Simulation summary

HSEsol gives Tl₂NaSbCl₆ (Fm-3m) an E_f of -1.13 eV per atom. DFT-PBE predicts that PtLaSb (F-43m) has an E_f of -1.16 eV per atom. r2SCAN+rVV10 gives BiSe₂ (bismuth diselenide) (C2/m) an E_f of -0.35 eV per atom. r2SCAN+rVV10 predicts that K4Ra2PbAs4 (P63cm) has an E_f of -0.75 eV per atom.